Computed values

La5Cu4As4O4Cl2 [I4/mmm] by DFT-r2SCAN => lattice parameter a 4.108 angstrom, unit-cell edge length c 41.941 angstrom
Y,Ta co-doped antipolar orthorhombic Pbca HfO2 with 6.25% Y and 6.25% Ta on the cation sites, clamped to the polar phase's (001) plane at -2% biaxial strain, in its own lowest orientation, one quasi-random Hf28Y2Ta2O64 cell by DFT (LDA) (remark: not checked against measurements) => pseudocubic short-axis length 4.889 angstrom, bpc (apc ≤ bpc ≤ cpc) 5.085 angstrom, longest edge of the pseudocubic cell 5.187 angstrom
O vacancy near the interface of Al-doped HfO2/SiO2 on Si(001), 0.2 Å into the amorphous HfO2 from interface 3, the second interface of SiO2 with HfO2, total charge +1, reaction: H in the O vacancy → the vacancy + H on a nearby anion by r²SCAN + harmonic transition-state theory (remark: one path at one site in one model; an end point may not be fully relaxed; only H's modes are counted; no tunnelling; not checked against measurements) => H/D KIE for the forward step at 125 °C 2.2, H/D KIE for the forward step at 400 °C 1.7
zinc-blende indium phosphide, Mg at the In position complexed with N at the P position, in its lowest form at each charge by DFT-r2SCAN => relaxation volume in charge state -1 with the Fermi level at the valence band maximum -29.8 Å^3, relaxation volume in charge state -1 with the Fermi level at the conduction band minimum -43.5 Å^3, linear strain dependence of the formation energy under in-plane biaxial tension on (001), defect charge -1, Fermi level pinned at the valence band edge 115 meV/%, dE_f/dε for uniaxial stress ∥ [110] (ε > 0 in tension, q = -1, EF = E_VBM, min. over orientations) 56 meV/%, maximum strain derivative of the defect formation energy over orientations, uniaxial tension along [110], charge state -1, Fermi level at the VBM 59 meV/%
monoclinic hafnium oxide [No. 14], Nb at the Hf position complexed with an interstitial F atom, charge -1, spin 1/2, about C1 symmetry, nucleus: O with 1 Nb at 2.04 Å, 2 Hf at 2.09 to 2.15 Å and 1 F at 2.26 Å, 2.04 Å from the atom with the most spin by DD-PBE0 on HSE06 geometries => ¹⁷O Fermi contact term 1.03 MHz, ¹⁷O anisotropic HFCC A_aniso (A∥ = A_iso + 2A_aniso) -4.30 MHz, e²qQ/h for ¹⁷O 3.37 MHz, ∫(ρ↑ − ρ↓) dV over the atom's Voronoi cell 0.024 electrons
copper [No. 225], (111) cleavage through a layer of substitutional Al on Cu sites, 2.01 Al per nm² or 1 per 9 primitive cells of the plane, neutral cell, cut between atomic planes 2.06 Å apart, with Al in the crystal before cleaving by DFT-r2SCAN => net Bader charge of aluminum 1.70 e, closest Al-Cu contact 2.535 angstrom, out-of-plane expansion at the sheet 0.04 angstrom
(101) face of alpha-cristobalite SiO2 carrying 4.9 hydroxyls per square nanometre as single silanols, O atom (in Cl3HMoO2; bonded to H, O and Mo; donating an H bond to O) of the adsorbed product of the step O-MoCl4* + H2O2 → O-MoCl3(OOH)* + HCl (earlier: MoCl5 binds at O-H and loses Cl as HCl), coverage 0.61 per nm² by r²SCAN+rVV10 (remark: the product may have lower forms) => length of the O–H bond 1.01 angstrom, bonded O–O distance 1.44 angstrom, length of the O–Mo bond 2.18 angstrom, d(H···O) of the donated H-bond 1.71 angstrom, vertical distance above the highest heavy atom of the adsorbate-free surface 0.9 angstrom
HF-assisted aqueous H2O2 oxidation of Si-H in the SiH2(SiH3)-H model cluster of silicon, 3 further explicit waters, etchant at 1 mol/L, its parts already together, multistep oxidation by LC-ωPBE-D3(BJ)/SMD//B3LYP-D4 (remark: this method missed its lab check; the change with temperature is unreliable) => log10 of the reaction rate per bond in 1/s from the Eyring equation at 80 °C with the preassociated etchant complex at 1 M -11.0